First-principles data

Task: estimate the HSE06 on r2SCAN geometries result for an O atom (bonded to 3 In and 1 Ga; 3.28 Å from the defect) at an O vacancy (charge +2; the missing O was bonded to 2 In and 1 Ga; nearest metals In at 2.3 Å, Ga at 2.6 Å, In at 2.8 Å, Zn at 3.0 Å and In at 3.8 Å) in amorphous oxide with a metal composition of In:Ga:Zn = 4:1:1 (remark: such values missed their lab check; a learned potential made the glass).
Answer: ¹⁷O quadrupolar coupling constant C_Q 2.95 MHz

Q: What does ωB97M-V//ωB97X-D3(BJ) give for the gas-phase protolysis PtF6 + CH3CH2OH → Pt(CH3CH2O)F5 + HF?
A: The Eckart tunneling correction factor for the highest transition state at 100 °C is 1, the Eckart tunneling correction factor for the highest transition state at 200 °C is 1, the Eckart tunneling correction factor for the highest transition state at 300 °C is 1 and the Eckart tunneling correction factor for the highest transition state at 400 °C is 1.

Q: What does LAK on r2SCAN geometries give for a Ga atom (bonded to 4 O; 3.12 Å from the defect) (the higher in coupling of 2 such) at an O vacancy holding one H (charge -1; as H on metal; the missing O was bonded to 2 Ga and 1 Zn; nearest metals Ga at 1.6 Å, Ga at 1.6 Å, Zn at 2.3 Å, Ga at 2.9 Å and Ga at 3.1 Å) in amorphous Ga-Zn-O with Ga:Zn = 5:1 (remark: such values missed their lab check; a learned potential made the glass; metals trap two of the electrons)?
A: The quadrupole interaction constant C_Q of the ⁷¹Ga nucleus is 14.6 MHz.

Q: What does RPBE//rev-vdW-DF2 give for the reaction (CH3)3CNH2* → CH3C(CH2)(CH3)NH2* + H* on Ru(0001) precovered with 1.9 (Cp) per nm² (1.59 nm² cell) (remark: the clean surface's cell may differ in width)?
A: The difference in gas-referenced transition-state energy between the covered and clean surfaces (covered − clean) is 0.63 eV.

Q: What does HSE06 give for the Zr_Al–V_Al complex in AlN (aluminum nitride) (charge 0, spin 1, about Cs symmetry, nucleus: N with 3 Al at 1.87 to 1.89 Å, with the most spin, mean of 2 alike)?
A: The net p-electron spin within the atom's projector augmented-wave sphere is 0.525 electrons.

Q: What does r2SCAN give for an O atom (neighbours Ga at 1.83 Å (which has 4 O), Ga at 1.85 Å (4 O), Zn at 2.14 Å (4 O); 3.19 Å from the defect) at an O vacancy (charge 0; the missing O was bonded to 1 In and 2 Zn; nearest metals Zn at 1.9 Å, Zn at 2.0 Å, Ga at 2.7 Å, In at 2.7 Å and Zn at 3.5 Å) in amorphous oxide with a metal composition of In:Ga:Zn = 1:1:2 (remark: such values missed their lab check; a learned potential made the glass)?
A: The ¹⁷O quadrupolar coupling constant C_Q is 5.44 MHz and the electric-field-gradient (EFG) asymmetry η is 0.46.

Task: estimate the rev-vdW-DF2 result for SiH3(NMe2) adsorbed on bare Nb(110) (coverage 0.81 per nm², intact) (remark: the same calculation in r2SCAN+rVV10 missed its lab check; at best metastable, as a reacted form is lower in r2SCAN+rVV10).
Answer: binding energy to the surface (negative if bound) -2.52 eV

Q: What does optB88-vdW//rev-vdW-DF2 give for H2* → 2 H* on EtCp-precovered Rh(211) (2.2 EtCp/nm²) (1.78 nm² cell) (remark: the same calculation in rev-vdW-DF2 missed its lab check on clean surfaces' barriers; the layer rearranges into a higher form than its reference, and a lower one may exist; the search may have missed a lower arrangement of the layer; it binds differently on the clean surface; the clean surface's cell may differ in width)?
A: The difference in gas-referenced transition-state energy between the covered and clean surfaces (covered − clean) is 0.46 eV.

Task: estimate the r2SCAN+rVV10 result for a surface Si atom (bonded to 3 O, and to O of the adsorbate; 0.5 Å below the adsorbate-free surface's top heavy atom) beside reacted acetylacetone (enol) (turned into C5H9O2 (with H from the slab, on Si)) on low (α) cristobalite SiO2(101) with 4.9 Si-H per nm² (coverage 0.61 per nm²) (remark: other products may be lower).
Answer: smallest bond length d(Si–O) 1.61 Å, maximum Si–O bond length 1.62 Å and surface–adsorbate Si–O bond length 1.62 Å

Q: What does HSE06 give for a Si dangling bond with C, C, N back bonds plus an extra S, near the interface of nitrided SiO2 and 4H-SiC(11-20) (0.7 Å into the 4H-SiC from interface 2) (remark: one site in one model; the site was built around H, so may be tight; a lower structure may be missing; not checked against measurements)?
A: The detachment energy of sulfur as a free atom, with the charge state staying at +1 is 1.16 eV, the detachment energy of sulfur as a free atom, with the charge state staying at 0 is 2.81 eV, the detachment energy of sulfur as a free atom, with the charge state staying at -1 is 4.12 eV, the energy required to remove the bound S as a free atom when the Fermi level lies at the 4H-SiC valence band maximum (VBM) is 1.41 eV, the energy released on binding a free S atom with the Fermi level in the middle of the 4H-SiC band gap is 2.92 eV and the S binding energy relative to the gas-phase atom (positive when bound, electron chemical potential at the 4H-SiC CBM) is 4.12 eV.

Task: estimate the r2SCAN result for AlSb (space group F-43m) doped with 2.7×10²⁰ cm⁻³ Si occupying 1.56% of the Al sublattice (periodic array of neutral dopants, at the undoped r2SCAN+rVV10 lattice, no spin-orbit coupling) (remark: not checked against measurements; the conduction band edge is ill-defined).
Answer: doping-induced energy shift of the bottom level of the split CB edge manifold -0.179 eV, spectral weight of the lowest sublevel of the split CBM 20 %, E(2nd-lowest split CBM level, doped) − E_CBM(undoped) 0.012 eV and unfolded spectral weight of the second-lowest component of the split conduction band minimum 77 %

Task: estimate the binary-encounter-Bethe (BEB) theory on G0W0 levels//ωB97X-D3(BJ) result for gaseous MoCl(CO)5 (name: pentacarbonylchloromolybdenum) (remark: not checked against measurements).
Answer: peak total electron-impact ionisation cross-section 24.1 Å² and electron energy E_max at peak ionization cross section 82 eV

Task: estimate the HISS result for a near-interfacial V_Si center in a SiO2-on-Si(111) stack (0.7 Å into the Si from interface 2, at a site bonded to 1 O + 3 Si) (remark: one site in one model; not converged with the cell's size; the same calculation in HSE06 missed its lab check).
Answer: defect level (+1/0) above EV of silicon 0.17 eV and defect level (0/-1) above EV of silicon 1.10 eV

Task: estimate the r2SCAN+rVV10 with HSE06 band edges result for the Sr_Sb defect in rhombohedral antimony telluride (remark: this method missed its lab check).
Answer: most positive stable charge 0.00 e and minimum stable charge state -1 e

Task: estimate the B3LYP-D4/C-PCM result for the first intermediate in the aqueous oxidation of the Si-Si bond of SiH2(OH)-SiH3 (a cluster model of silicon) by H2O2 with F⁻ (3 further explicit waters, etchant at 1 mol/L, its parts already together, multistep oxidation; at this point: adduct).
Answer: length of the Si–Si bond to the leaving group 2.367 Å

Task: estimate the LAK on r2SCAN geometries result for an O atom (bonded to 3 Ga; 3.56 Å from the defect) at an O vacancy with one H 3.7 Å away (charge -1; as H on metal; the missing O was bonded to 1 In, 1 Ga and 2 Zn; the metals nearest to the vacant site are Ga at 1.2 Å, Ga at 1.7 Å, Ga at 2.8 Å, Zn at 3.0 Å and In at 3.3 Å) in a-InGaZnO4 model prepared by cooling at 3 K/ps (remark: such values missed their lab check; a learned potential made the glass; it may ionize in a larger cell; metals trap two of the electrons, and in HSE06 such forms are almost never as stable as charge +1).
Answer: ¹⁷O quadrupolar coupling constant C_Q 3.38 MHz

Q: What does LAK on r2SCAN geometries give for a Ga atom (bonded to 4 O; 3.26 Å from the defect) at an O vacancy (charge +2; the missing O was bonded to 3 Ga; nearest metals Ga at 2.7 Å, Ga at 2.7 Å, Ga at 3.3 Å, Zn at 3.3 Å and Ga at 3.3 Å) in amorphous Ga-Zn-O with Ga:Zn = 2:1 (remark: such values missed their lab check; a learned potential made the glass)?
A: The quadrupole interaction constant C_Q of the ⁷¹Ga nucleus is -30.6 MHz.

Task: estimate the r2SCAN+rVV10 result for C2H4 adsorbed on Si(111), with one Cl on each top Si atom (coverage 0.87 per nm², intact).
Answer: shortest non-bonded adsorbate H to surface Cl distance 3.01 Å, largest C-H bond length change, adsorbed minus free molecule 0.001 Å and largest C-C bond length change upon adsorption 0.000 Å

Task: estimate the rev-vdW-DF2//r2SCAN+rVV10 result for the ligand transfer F* + SiBr4 → Br* + SiFBr3, which hands Br to a top In atom (originally bonded to 3 O and 3 F) on fluorinated bixbyite In2O3(111), with 3.4 F per nm² (1.78 nm² cell) (remark: r2SCAN+rVV10 missed its lab check on barriers; a higher saddle may lie on the way; a lower path may exist; the barrier may be largely the molecule's release from another site; the reagent may bind far more strongly at the surface's O).
Answer: Ea from the adsorbed state 1.04 eV and highest overall barrier between any state and a later state, with the desorption step counted 1.04 eV

Q: What does HSE06 give for the Fe_i defect in wurtzite beryllium oxide (remark: a lower state may be missing; not converged with the cell's size; less sure for a partly filled d or f shell; the host's gap may be too narrow; this method missed its lab check)?
A: The E(-2/-4) - E_VBM is 9.20 eV and the E_CBM - E(-2/-4) is 0.37 eV.

Task: estimate the PBEsol ΔSCF on r2SCAN geometries result for an N atom (bonded to 4 Ti at 1.91 to 2.35 Å and 1 La at 2.35 Å; bonded to the added La; 0.3 Å into the electrode from the electrode's outer plane) at La on Ti's site (0.6 Å outside the electrode's outer plane) in a stack of monoclinic ZrO2(010) between TiN(001) electrodes with 5.5 more O per nm² (remark: atoms' shifts narrowly missed their lab check; one small model of the interface).
Answer: N 1s binding energy shift with respect to the same atom without the defect -0.44 eV, initial-state part of the defect-induced N 1s BE shift (same atom, with vs. without the defect) -0.52 eV and final-state contribution to the N 1s core-level shift relative to the same atom without the defect 0.08 eV

Task: estimate the HSE06 result for interstitial H (charge 0; as H on metal; nearest metals Zn at 1.7 Å, Zn at 1.9 Å, Zn at 2.5 Å, Zn at 3.1 Å and Zn at 3.1 Å) in amorphous In-Zn oxide (In:Zn = 1:1) (remark: not checked against measurements; a learned potential made the glass; the structure isn't a minimum in HSE06).
Answer: ½[ε(q+1/q) − ε(q/q−1)], positive if this form is never stable, counting only the hydride at -1 2.39 eV

Q: What does rev-vdW-DF2 give for the elementary step Ta(CH3)3Cl2(ads) + Al(ads) → Ta(CH3)3Cl(ads) + AlCl(ads) on Al-terminated Al3Ta(110) at a precoverage of 17.2 Al nm⁻² (1.4 nm² cell) (remark: a lower path, on which other bonds change too, may exist)?
A: The dTS(Ta-Cl), breaking bond is 2.80 Å, the forming Cl-Al bond distance at the TS is 2.51 Å, the magnitude of the TS imaginary frequency with the slab atoms held fixed is 49 cm^-1, the net QTAIM charge on the adsorbate in the transition state is -0.48 e and the ZPE(TS) − ZPE(reactant state) is 0.00 eV.

Task: estimate the HSE06 ΔSCF on r2SCAN+rVV10 geometries result for a surface O atom (bonded to 3 Al, and to S of the adsorbate; 0.1 Å below the adsorbate-free surface's top heavy atom) beside reacted SF4 (split into F3S (on O) and F (on Al)) on clean α-Al2O3(0001) (coverage 0.73 per nm²) (remark: its lab check passed, but had no case like this; other products may be lower).
Answer: O 1s binding energy (referenced to the vacuum level of the adsorbate-free surface, calibrated to one measured line) 535.76 eV and ΔEB(O 1s) relative to the substrate line 0.52 eV